Relaxed structures from a DFT study of Co on Ga's site at the perfect basal screw dislocation in GaN (P63mc)

They can include metastable forms and reference structures, such as a clean host or a free molecule. Learned potentials proposed many of the starting structures, and made any amorphous part.

The defect in the dipole's cell (CoGa287N288, charge +1, net moment 1 μB), relaxed in r2SCAN:
576
Lattice="16.6421 -15.5336 1.5917 16.5744 15.5336 -1.592 0 0 12.7345" pbc="T T T"
N 23.275 7.406 -0.701
Ga 10.366 8.083 -0.627
N 12.207 7.452 -0.475
Ga 21.433 8.083 -0.517
N 21.44 10.034 -0.497
Ga 12.211 10.669 -0.489
N 21.419 4.867 -0.398
Ga 12.22 5.501 -0.415
N 17.739 7.458 -0.406
Ga 15.897 8.092 -0.398
N 15.9 10.042 -0.404
Ga 17.739 10.68 -0.398
N 15.905 4.864 -0.31
Ga 17.737 5.51 -0.318
N 17.734 12.63 -0.325
Ga 15.896 13.266 -0.302
N 12.205 2.263 -0.18
Ga 21.384 2.919 -0.223
N 17.722 2.273 -0.126
Ga 15.888 2.915 -0.139
N 15.926 -0.319 0.142
Ga 17.752 0.326 0.122
N 21.44 -0.322 0.221
Ga 12.239 0.318 0.183
N 3.859 2.274 0.207
Ga 29.733 2.915 0.185
N 17.766 -2.904 0.33
Ga 15.926 -2.269 0.303
Ga 23.243 0.341 0.32
N 25.984 2.252 0.34
N 12.244 -2.92 0.391
Ga 21.457 -2.277 0.43
N 10.428 -0.325 0.378
Ga 10.412 -2.268 0.533
N 10.401 -5.506 0.649
N 23.295 -2.897 0.639
Ga 7.61 2.904 0.563
N 7.613 4.854 0.612
Ga 26.048 5.498 0.63
Ga 23.306 -4.855 0.661
N 27.012 -5.496 0.938
Ga 6.701 -4.848 0.936
Ga 24.2 8.077 0.877
N 6.691 -2.897 0.963
Ga 24.203 2.901 1.014
N 24.219 4.845 0.981
Ga 9.444 5.49 0.966
N 9.431 7.444 0.951
Ga 27.022 -2.27 1.056
N 20.502 7.457 1.091
Ga 13.135 8.086 1.125
N 13.139 10.036 1.107
Ga 20.506 10.677 1.112
N 28.853 -2.914 1.198
Ga 4.854 -2.271 1.173
N 27.033 -0.32 1.2
N 9.393 2.249 1.246
N 13.148 4.86 1.201
Ga 20.494 5.512 1.198
N 14.976 7.453 1.194
Ga 18.661 8.095 1.178
N 18.665 10.044 1.185
Ga 14.977 10.674 1.19
Ga 6.644 0.351 1.317
N 18.662 4.87 1.28
Ga 14.981 5.503 1.269
N 14.975 12.625 1.275
Ga 18.659 13.267 1.275
N 4.837 -0.321 1.389
N 32.532 -0.317 1.447
Ga 28.847 0.318 1.402
N 20.459 2.269 1.405
Ga 13.135 2.912 1.403
Ga 18.637 2.921 1.446
Ga 1.147 0.327 1.476
N 14.969 2.27 1.469
N 14.988 -13.263 1.715
Ga 18.679 -12.612 1.75
N 18.68 -0.319 1.74
Ga 14.997 0.321 1.716
N 13.174 -0.323 1.79
Ga 20.5 0.333 1.763
N 28.803 2.263 1.767
Ga 4.794 2.926 1.84
N 18.696 -10.662 1.911
Ga 15.015 -10.03 1.918
N 15.007 -2.909 1.91
Ga 18.687 -2.27 1.915
Ga 26.983 2.912 1.938
N 13.176 -10.675 1.981
Ga 20.534 -10.022 1.999
N 15.006 -8.081 1.991
Ga 18.693 -7.44 2.009
N 18.695 -5.489 2.002
Ga 15.007 -4.858 1.995
N 20.526 -2.904 2.02
Ga 13.168 -2.272 1.956
N 24.291 -0.316 2.031
Ga 9.445 0.32 1.961
N 6.589 2.242 2.025
N 20.533 -8.072 2.097
Ga 13.168 -7.445 2.059
N 13.169 -5.499 2.074
Ga 20.535 -4.858 2.077
N 9.463 -8.091 2.232
N 9.462 -2.91 2.166
Ga 24.247 -2.265 2.238
N 26.994 4.851 2.174
Ga 6.663 5.489 2.194
Ga 24.236 -7.451 2.304
N 24.242 -5.494 2.273
Ga 9.47 -4.859 2.255
N 7.632 -5.504 2.502
Ga 26.08 -4.861 2.517
Ga 7.64 -2.256 2.545
N 23.269 7.439 2.493
N 26.071 -2.906 2.605
N 10.389 4.852 2.599
Ga 23.266 5.489 2.584
Ga 10.366 8.081 2.557
N 12.208 7.451 2.71
Ga 21.431 8.092 2.668
N 21.436 10.042 2.688
Ga 12.212 10.666 2.694
N 3.923 -2.905 2.764
Ga 29.781 -2.274 2.816
N 7.687 -0.313 2.756
Ga 26.054 0.314 2.804
N 23.191 2.235 2.753
Ga 10.379 2.908 2.836
N 21.43 4.872 2.784
Ga 12.221 5.499 2.77
N 17.74 7.457 2.778
Ga 15.898 8.091 2.786
N 15.901 10.041 2.781
Ga 17.74 10.68 2.786
N 15.906 4.864 2.875
Ga 17.739 5.509 2.867
N 17.736 12.63 2.859
Ga 15.898 13.264 2.883
N 2.076 -0.317 3.043
N 29.783 -0.323 2.977
Ga 3.901 0.339 3.029
N 12.206 2.263 3.006
Ga 15.891 2.915 3.047
Ga 21.396 2.924 2.951
Ga 31.61 0.32 3.058
N 17.724 2.273 3.062
N 17.752 -13.26 3.317
Ga 15.923 -12.619 3.323
N 15.926 -0.318 3.326
Ga 17.751 0.326 3.306
N 21.444 -0.322 3.4
Ga 12.24 0.318 3.368
N 3.858 2.274 3.39
Ga 29.746 2.912 3.367
N 15.936 -10.67 3.495
Ga 17.773 -10.026 3.508
N 17.766 -2.904 3.515
Ga 15.926 -2.268 3.487
Ga 23.249 0.343 3.473
N 26.001 2.246 3.524
N 21.463 -10.657 3.593
Ga 12.254 -10.031 3.598
N 17.769 -8.076 3.594
Ga 15.93 -7.442 3.583
N 15.931 -5.493 3.588
Ga 17.77 -4.855 3.585
N 12.245 -2.917 3.575
Ga 21.458 -2.275 3.61
N 10.429 -0.324 3.562
N 12.238 -8.083 3.657
Ga 21.464 -7.444 3.704
N 21.468 -5.489 3.685
Ga 12.243 -4.863 3.672
Ga 10.412 -2.268 3.716
Ga 7.61 2.904 3.747
Ga 10.4 -7.446 3.809
N 10.403 -5.498 3.835
Ga 23.307 -4.853 3.843
N 23.297 -2.894 3.818
N 7.613 4.854 3.796
Ga 26.054 5.497 3.806
N 23.302 -8.089 3.874
N 27.013 -5.499 4.122
Ga 6.7 -4.849 4.119
N 6.691 -2.896 4.146
N 9.431 7.445 4.136
Ga 24.203 8.09 4.061
Ga 27.024 -2.276 4.235
Ga 24.226 2.907 4.195
N 24.224 4.851 4.162
Ga 9.444 5.49 4.15
N 20.503 7.459 4.276
Ga 13.136 8.085 4.309
N 13.139 10.035 4.292
Ga 20.505 10.68 4.296
N 28.855 -2.919 4.381
Ga 4.854 -2.271 4.356
N 27.04 -0.327 4.38
N 9.393 2.249 4.43
N 13.15 4.86 4.386
Ga 20.5 5.514 4.377
N 14.977 7.453 4.379
Ga 18.661 8.095 4.363
N 18.665 10.044 4.37
Ga 14.978 10.673 4.374
Ga 6.644 0.351 4.501
N 18.668 4.87 4.464
Ga 14.984 5.502 4.454
N 14.975 12.624 4.459
Ga 18.659 13.267 4.459
N 4.837 -0.321 4.572
N 32.535 -0.319 4.634
Ga 28.853 0.313 4.583
N 20.475 2.274 4.591
Ga 13.138 2.912 4.588
Ga 18.648 2.921 4.629
Ga 1.149 0.327 4.661
N 14.975 2.271 4.656
N 15 -13.265 4.901
Ga 18.678 -12.612 4.932
N 18.685 -0.317 4.922
Ga 15 0.322 4.902
Ga 20.506 0.336 4.942
N 28.816 2.259 4.95
N 13.176 -0.322 4.975
Ga 4.793 2.926 5.023
N 18.696 -10.662 5.094
Ga 15.017 -10.03 5.1
N 15.008 -2.908 5.095
Ga 13.169 -2.27 5.141
Ga 18.689 -2.268 5.098
Ga 9.445 0.32 5.145
Ga 27 2.912 5.104
N 13.18 -10.675 5.163
Ga 20.534 -10.021 5.183
N 15.008 -8.081 5.175
Ga 13.17 -7.445 5.241
Ga 18.693 -7.439 5.193
N 18.696 -5.488 5.186
Ga 15.008 -4.857 5.179
N 20.529 -2.902 5.203
N 24.294 -0.312 5.214
N 6.588 2.242 5.209
N 20.533 -8.071 5.281
N 13.17 -5.498 5.258
Ga 20.536 -4.856 5.26
N 9.463 -2.906 5.35
N 9.465 -8.09 5.414
Ga 9.472 -4.853 5.44
Ga 24.248 -2.262 5.416
N 27.001 4.851 5.354
Ga 6.663 5.49 5.378
Ga 24.235 -7.45 5.487
N 24.241 -5.491 5.457
N 7.634 -5.493 5.689
Ga 26.08 -4.862 5.699
Ga 7.64 -2.256 5.728
N 23.271 7.445 5.676
Ga 10.365 8.084 5.741
N 26.071 -2.908 5.785
N 10.389 4.852 5.782
Ga 23.271 5.498 5.757
N 3.922 -2.903 5.948
N 7.686 -0.313 5.94
N 12.207 7.452 5.894
Ga 21.432 8.095 5.851
N 21.437 10.044 5.872
Ga 12.212 10.666 5.878
Ga 29.781 -2.277 5.999
Ga 26.057 0.313 5.967
N 23.202 2.238 5.958
Ga 10.378 2.908 6.019
N 21.437 4.877 5.968
Ga 12.22 5.501 5.953
N 17.741 7.456 5.963
Ga 15.9 8.091 5.97
N 15.902 10.041 5.965
Ga 17.74 10.68 5.97
N 17.735 12.63 6.044
Ga 21.411 2.931 6.137
N 15.911 4.863 6.06
Ga 17.744 5.507 6.051
Ga 15.897 13.264 6.067
N 2.076 -0.316 6.228
N 29.782 -0.325 6.162
Ga 3.901 0.339 6.213
Ga 31.61 0.319 6.243
N 12.205 2.263 6.188
Ga 15.901 2.914 6.233
N 17.743 2.275 6.252
N 17.755 -13.26 6.502
Ga 15.927 -12.619 6.509
N 15.932 -0.317 6.511
Ga 17.761 0.326 6.491
N 21.447 -0.319 6.582
Ga 12.24 0.318 6.551
N 3.858 2.274 6.575
Ga 29.749 2.91 6.55
N 15.937 -10.67 6.679
Ga 17.775 -10.025 6.692
N 17.769 -2.901 6.699
Ga 15.929 -2.267 6.671
N 10.429 -0.324 6.746
Ga 23.249 0.346 6.651
N 26.019 2.248 6.698
N 21.462 -10.656 6.776
Ga 12.26 -10.031 6.778
N 12.241 -8.084 6.84
N 17.77 -8.075 6.778
Ga 15.931 -7.442 6.767
N 15.933 -5.492 6.772
Ga 17.771 -4.853 6.769
N 12.245 -2.917 6.759
Ga 21.459 -2.272 6.792
Ga 21.465 -7.441 6.887
N 21.469 -5.484 6.869
Ga 12.244 -4.862 6.856
Ga 10.412 -2.267 6.9
Ga 7.609 2.905 6.93
Ga 10.403 -7.444 6.989
N 10.404 -5.498 7.019
Ga 23.308 -4.848 7.026
N 23.3 -2.886 7.002
N 7.613 4.855 6.98
Ga 26.066 5.503 6.98
N 23.301 -8.088 7.058
Ga 24.205 8.086 7.246
N 27.011 -5.495 7.307
Ga 6.701 -4.847 7.304
N 6.691 -2.895 7.331
N 24.235 4.864 7.337
Ga 9.443 5.491 7.333
N 9.43 7.446 7.319
Ga 27.021 -2.28 7.412
Ga 24.271 2.935 7.352
Ga 4.854 -2.27 7.541
N 20.505 7.459 7.46
Ga 13.135 8.088 7.492
Ga 18.662 8.096 7.546
N 13.137 10.039 7.477
Ga 20.506 10.68 7.48
N 28.852 -2.917 7.565
N 27.032 -0.328 7.554
N 9.393 2.249 7.613
N 13.149 4.861 7.569
Ga 14.983 5.503 7.635
Ga 20.504 5.515 7.559
N 14.976 7.454 7.561
N 18.666 10.044 7.553
Ga 14.977 10.674 7.558
N 14.972 12.625 7.643
Ga 18.659 13.267 7.643
Ga 6.644 0.351 7.684
N 18.676 4.867 7.65
N 4.837 -0.32 7.756
N 32.534 -0.319 7.819
Ga 1.148 0.327 7.845
Ga 28.851 0.308 7.765
N 14.972 2.271 7.834
N 20.521 2.277 7.796
Ga 13.137 2.913 7.769
Ga 18.666 2.919 7.822
N 15.001 -13.266 8.087
Ga 18.679 -12.612 8.117
N 18.698 -0.311 8.11
Ga 15 0.322 8.084
Ga 20.524 0.334 8.134
N 28.812 2.254 8.138
N 13.176 -0.322 8.158
Ga 4.794 2.926 8.207
N 13.181 -10.678 8.348
N 18.697 -10.662 8.278
Ga 15.019 -10.031 8.284
N 15.008 -2.908 8.278
Ga 13.169 -2.271 8.324
Ga 18.692 -2.265 8.283
Ga 9.444 0.321 8.329
Ga 27.007 2.91 8.273
Ga 20.534 -10.021 8.366
N 15.007 -8.082 8.359
Ga 13.17 -7.445 8.425
Ga 18.695 -7.438 8.377
N 13.17 -5.499 8.442
N 18.698 -5.486 8.37
Ga 15.009 -4.857 8.362
Ga 20.538 -4.852 8.445
N 20.534 -2.894 8.39
N 24.264 -0.281 8.419
N 6.589 2.243 8.392
N 20.533 -8.071 8.464
N 9.463 -2.908 8.534
N 27.003 4.841 8.533
N 9.469 -8.089 8.596
N 24.241 -5.488 8.64
Ga 9.472 -4.856 8.624
Ga 24.237 -2.255 8.603
Ga 6.663 5.49 8.561
Ga 24.235 -7.448 8.67
N 7.634 -5.498 8.874
Ga 26.078 -4.854 8.884
Ga 7.64 -2.255 8.912
Ga 23.275 5.479 8.934
N 23.274 7.427 8.863
Ga 10.365 8.085 8.924
N 26.064 -2.892 8.969
N 10.389 4.853 8.965
Ga 21.433 8.089 9.036
N 3.923 -2.903 9.133
N 7.686 -0.312 9.124
Ga 26.036 0.289 9.128
Ga 12.22 5.501 9.136
N 12.206 7.453 9.076
N 17.74 7.457 9.144
N 15.901 10.042 9.148
N 21.439 10.039 9.055
Ga 12.208 10.673 9.061
Ga 29.779 -2.274 9.184
N 23.3 2.316 9.223
Ga 10.378 2.909 9.202
N 15.908 4.865 9.241
N 21.44 4.878 9.158
Ga 17.74 5.509 9.231
Ga 15.898 8.092 9.153
Ga 17.74 10.681 9.153
N 17.734 12.63 9.227
Ga 15.896 13.266 9.25
N 29.776 -0.322 9.347
N 2.076 -0.316 9.412
Ga 3.901 0.339 9.397
Ga 31.606 0.32 9.427
N 12.205 2.263 9.37
N 17.73 2.274 9.423
Ga 15.893 2.915 9.41
Ga 21.407 2.947 9.365
N 17.754 -13.26 9.687
Ga 15.925 -12.619 9.695
N 15.93 -0.318 9.693
Ga 12.239 0.318 9.734
Ga 17.757 0.327 9.673
Ga 29.742 2.915 9.741
N 21.47 -0.299 9.78
N 3.859 2.274 9.758
N 15.937 -10.67 9.864
Ga 17.775 -10.025 9.876
N 12.244 -2.919 9.942
N 17.768 -2.902 9.88
Ga 15.928 -2.268 9.854
N 10.429 -0.324 9.929
Ga 23.288 0.322 9.943
N 25.936 2.29 9.883
N 21.463 -10.656 9.959
Ga 12.266 -10.031 9.962
N 12.239 -8.086 10.025
N 17.77 -8.075 9.961
Ga 15.932 -7.442 9.951
N 15.933 -5.492 9.955
Ga 12.244 -4.864 10.04
Ga 17.771 -4.853 9.952
Ga 21.462 -2.267 9.982
Ga 21.464 -7.442 10.071
N 21.469 -5.486 10.052
Ga 10.412 -2.267 10.084
Ga 7.61 2.905 10.114
N 23.302 -8.087 10.241
Ga 10.401 -7.45 10.175
N 10.403 -5.504 10.205
Ga 23.307 -4.85 10.21
N 23.299 -2.887 10.188
N 7.613 4.855 10.163
Ga 26.07 5.474 10.158
Ga 24.202 8.083 10.43
N 27.011 -5.493 10.488
Ga 6.701 -4.848 10.487
N 6.691 -2.896 10.515
N 24.226 4.752 10.516
Ga 9.444 5.491 10.516
N 9.431 7.446 10.502
Ga 27.014 -2.26 10.6
Co 24.272 2.87 10.598
N 20.501 7.459 10.642
N 28.844 -2.907 10.748
Ga 4.854 -2.271 10.725
N 27.012 -0.289 10.735
Ga 20.494 5.518 10.748
N 14.975 7.454 10.744
Ga 13.134 8.088 10.675
Ga 18.659 8.097 10.73
N 13.136 10.04 10.657
N 18.666 10.044 10.737
Ga 14.975 10.676 10.741
Ga 20.507 10.676 10.664
N 9.393 2.249 10.796
N 13.148 4.861 10.751
N 18.664 4.872 10.83
Ga 14.981 5.504 10.818
N 14.971 12.627 10.825
Ga 18.66 13.266 10.826
N 4.837 -0.321 10.94
Ga 28.84 0.322 10.947
Ga 6.644 0.351 10.868
N 32.533 -0.318 11.001
Ga 1.147 0.327 11.028
N 14.97 2.271 11.016
N 20.462 2.274 10.956
Ga 13.135 2.913 10.952
Ga 18.636 2.923 10.998
N 14.994 -13.264 11.272
Ga 18.679 -12.612 11.301
N 13.175 -0.323 11.341
N 18.686 -0.317 11.29
Ga 14.998 0.322 11.266
Ga 20.504 0.337 11.317
N 28.775 2.269 11.31
Ga 4.794 2.926 11.39
N 13.179 -10.675 11.534
N 18.696 -10.662 11.462
Ga 15.019 -10.03 11.469
Ga 20.534 -10.021 11.55
N 15.007 -8.081 11.542
Ga 15.008 -4.858 11.545
N 15.007 -2.909 11.461
Ga 13.168 -2.272 11.508
Ga 18.688 -2.268 11.466
Ga 9.444 0.32 11.512
Ga 26.961 2.935 11.509
N 20.533 -8.072 11.647
Ga 13.17 -7.445 11.609
Ga 18.694 -7.439 11.56
N 13.17 -5.499 11.625
N 18.697 -5.487 11.553
Ga 20.536 -4.855 11.627
N 20.53 -2.899 11.569
N 24.289 -0.323 11.611
N 6.589 2.242 11.576
N 9.462 -2.909 11.717
N 26.992 4.863 11.728
Ga 6.663 5.489 11.745
N 9.458 -8.113 11.779
N 24.243 -5.489 11.823
Ga 9.471 -4.856 11.808
Ga 24.246 -2.274 11.797
Ga 24.236 -7.448 11.854
N 7.634 -5.502 12.057
Ga 26.082 -4.856 12.068
Ga 7.64 -2.255 12.096
N 10.389 4.852 12.149
Ga 23.256 5.45 12.143
N 26.074 -2.898 12.154
N 3.923 -2.906 12.316
N 7.686 -0.313 12.307
N 23.171 2.236 12.292
Ga 29.777 -2.27 12.367
Ga 26.047 0.323 12.362
Ga 10.378 2.908 12.386
N 29.773 -0.316 12.524
N 2.076 -0.317 12.594
Ga 3.901 0.339 12.58
Ga 31.604 0.322 12.608
N 17.753 -13.26 12.87
Ga 15.924 -12.618 12.878
N 15.936 -10.67 13.047
N 21.463 -10.656 13.143
Ga 12.258 -10.027 13.149
Ga 17.774 -10.025 13.059
N 17.77 -8.076 13.144
Ga 15.931 -7.442 13.135
N 15.931 -5.493 13.139
Ga 17.77 -4.855 13.136
N 12.238 -8.083 13.207
N 21.467 -5.489 13.235
Ga 12.242 -4.866 13.223
Ga 21.464 -7.444 13.254
N 23.302 -8.088 13.424
Ga 10.398 -7.455 13.359
